{"compound": "clean Si(111)-2×2 with adatoms", "system": "band of the Si-B stretch of BH2 bonded to Si (mixed with the motion of the slab's own bonds; one mode per cell) at the reacting site after the step BH3(g) → BH2* + H* (at an adatom and the nearest rest atom (bare Si and bare Si)), 1.5 nm² cell", "method": "r²SCAN+rVV10", "remark": "not checked against measurements; this method's intensities are noisy on Si and Ge, and weak ones by twofold or more; the product may have lower forms", "I_IR per cell (E ⊥ surface) [km/mol]": 1.3}
{"compound": "a-SiO2 (4.1 OH/nm²)", "system": "band of the scissor of CH2 bonded to two C (mixed with the antisymmetric deformation of CH3 bonded to C; one mode per cell) at the reacting site after the step O-H* + Si(nPr)Cl3 → O-Si(nPr)Cl2* + HCl, in-plane cell area of 1.5 nm²", "method": "PBEsol", "remark": "not checked against measurements; one small patch, and a learned potential made the glass; the product may have lower forms; rough, from few k-points", "in-plane IR intensity per cell (x + y) [km/mol]": 2.0}
{"compound": "β-Si3N4(0001) surface terminated with 6.0 NH2 and 6.0 NH per nm²", "system": "band of the Si-N stretch of NH2 bonded to Si (mixed with the motion of the slab's own bonds; one mode per cell) at the reacting site before the step N-H* + SiH2I2 → N-SiH2I* + HI, in-plane cell area of 1.5 nm²", "method": "r²SCAN+rVV10", "remark": "not checked against measurements", "I_IR per cell (E ⊥ surface) [km/mol]": 21}
{"compound": "hydroxylated (-111) surface of monoclinic HfO2 with 2.3 terminal OH/nm² and 2.3 bridging OH/nm²", "system": "band of the rock of CH3 bonded to C (mixed with the twist of CH2 bonded to C and S; C-C stretch of CH3 bonded to C; the higher in wavenumber of 2 such; 2 modes per cell) at the reacting site after the step OH* + EtSH → SEt* + H2O, in-plane cell area of 1.3 nm²", "method": "rev-vdW-DF2", "remark": "not checked against measurements; the product may have lower forms", "I_IR per cell (E ⊥ surface) [km/mol]": 0.8}